| crystal | space group | case | theory | remark | result |
|---|---|---|---|---|---|
| gas-phase abstraction reaction of GeCl4 with SiCl3 to give GeCl3 and SiCl4 | - | - | ωB97X-D3(BJ) | - | length of the reacting Ge–Cl bond in the first reactant 2.11 Å; Mayer bond order (MBO) of the reactive Ge–Cl bond in the first reactant 1.12; q(Ge) (Hirshfeld, reactant 1) 0.42 e |
| WSi2 | I4/mmm, No. 139 | Al diffusion by exchange with a vacancy, on Si's site, paired with a vacancy of Si, rich limits set by the pure elements or spontaneous vacancies, ignoring other compounds | optB86b-vdW on r²SCAN geometries | the same calculation in r2SCAN missed its lab check; may not be converged with the cell's size; diffusion in real samples may be far faster | Q with thermal equilibrium vacancies (W-rich limit) 2.23 eV; Q with thermal equilibrium vacancies (Si-rich limit) 2.69 eV |
| layered hexagonal AlN alloyed with Lu (16.7% of the cation sublattice), flat layers imposed | - | clamped to the wurtzite phase's (0001) plane at 0% biaxial strain, one quasi-random Al40Lu8N48 cell | r²SCAN+rVV10 | - | effective coordination number (ECN) of Al 3.4; average bond length lav of Al 1.835 Å; effective coordination number (ECN) of Lu 4.4; average bond length lav of Lu 2.112 Å; effective coordination number (ECN) of N 3.3; average bond length lav of N 1.855 Å |
| D022 Al3V | - | D022 structure | r²SCAN + SOC | not checked against measurements | Sharvin conductance per unit area through the (001) plane 0.0946 ×10¹⁵ S/m²; Sharvin conductance per unit area through the (100) plane 0.0704 ×10¹⁵ S/m²; Sharvin conductance per unit area through the (110) plane 0.0673 ×10¹⁵ S/m²; Sharvin conductance per unit area through the (101) plane 0.0775 ×10¹⁵ S/m²; Sharvin conductance per unit area through the (111) plane 0.0726 ×10¹⁵ S/m²; mean ballistic G/A, averaged over all planes 0.0804 ×10¹⁵ S/m² |
| bixbyite In2O3 | - | substitutional N impurity at the O site, charge 0, spin 1/2, about C1 symmetry, nucleus: In with 5 O at 2.17 to 2.21 Å and 1 N at 2.19 Å, 2.19 Å from the atom with the most spin | r²SCAN on HSE06 geometries | the isotropic part lacks core polarization | Fermi contact hyperfine parameter a of ¹¹⁵In -169 MHz; ¹¹⁵In anisotropic HF coupling A_aniso (A∥ = A_iso + 2A_aniso) -2.52 MHz |
| Al(CH3CH(CH2)CH3)* → Al* + CH3CH(CH2)CH3* on Al/Ir-terminated IrAl(110) | - | - | r²SCAN+rVV10//rev-vdW-DF2 | this method puts whole depositions too far uphill | ΔE of reaction with adsorbates at infinite separation 0.76 eV |
| amorphous HfO2 with a surface OH density of 6.7 nm⁻² | - | O atom (in C2F3O2; bonded to C, and to Hf of the surface; one of 2 alike) of reacted CF3COOH (split into C2F3O2 (on Hf) and H (on O)), coverage 0.84 per nm² | r²SCAN+rVV10 | one small patch, and a learned potential made the glass; other products may be lower | length of the O–C bond 1.26 Å; O–Hf bond length to the surface 2.30 Å; z coordinate relative to the highest non-hydrogen atom of the slab without adsorbate -1.2 Å |
| reaction RhH(PF3)4(g) + Al(CH3)3(g) → RhAl(s) + 4 PF3(g) + C2H6(g) + CH4(g) | - | - | r²SCAN+rVV10//rev-vdW-DF2 | this method missed its lab check, putting depositions too far uphill | electronic reaction energy ΔEr -0.91 eV; reaction free energy at 200 °C with each gas at 1 bar -3.50 eV; reaction free energy at 300 °C with each gas at 1 bar -4.01 eV; reaction free energy at 400 °C with each gas at 1 bar -4.51 eV |
| monoclinic ZrO2 | P21/c | vacancy of O next to a vacancy of Zr, charge -2, on the O site with 3 Zr at 2.05 to 2.16 Å, atom: O with 2 Zr at 1.94 to 2.02 Å, 2.1 Å from the defect | PBEsol ΔSCF on r²SCAN geometries | such values missed their lab check | O 1s BE shift referenced to the same crystallographic site in the pristine host -1.18 eV; O 1s binding energy minus its site-averaged value in the defect-free lattice -1.40 eV |
| t-phase ZrO2 (P42/nmc) with 6.25% Sr (cation-site basis) and 3.12% compensating O vacancies (O-site basis) | - | clamped to the polar phase's (111) plane at -2% biaxial strain, in its own lowest orientation, one quasi-random Zr30Sr2O62 cell | LDA | the same calculation in r2SCAN+rVV10 missed its lab check; linear only in small fields; functionals disagree widely | average low-frequency dielectric constant at constant strain 37.0; clamped out-of-plane static dielectric constant, with the fourfold axis tilted about 55° from the normal 34.7; smallest principal component of the clamped static dielectric tensor 23.2; intermediate principal component of the static permittivity tensor (clamped) 32.4; largest principal static εr at constant strain 55.3 |
| OH-terminated amorphous TiO2 (4.1 OH nm⁻²) | - | reaction O-H* + MoCl5 → O-MoCl4* + HCl at a full inhibitor layer of bis(dimethylamino)dimethylsilane (bound by SiMe2(NMe2)2 + H* → SiC4H12N* + C2H7N; 2.0 per nm²), less one molecule per cell,, 1.46 nm² cell | r²SCAN+rVV10 | one patch of a glass that a learned potential made | reacting H-Cl distance at the transition state 1.52 Å; reacting Mo-O distance at the transition state 1.92 Å; reacting O-H distance at the transition state 1.25 Å; reacting Mo-Cl distance at the transition state 2.68 Å |
| AlCl3 adsorbed on the clean TaC(100) surface | - | coverage 0.78 per nm², intact | r²SCAN+rVV10 | this method missed its lab check | ΔE_ads relative to ½ Al2Cl6(g) -2.26 eV |